Sr2CrGeO6 (Fm-3m) by DFT (r2SCAN) => theoretical density 5.883 g/cc, mean distance to the closest neighbouring atom 2.059 angstrom, lattice parameter a 7.646 angstrom, mean distance d_avg of the 6 nearest atoms from the Ge site 1.893 angstrom
ordered Sn0.25Ge0.75 (P-4m2), -1% equibiaxial strain in (110) by DFT (r2SCAN) => cell volume per atom 25.5 Å³ per atom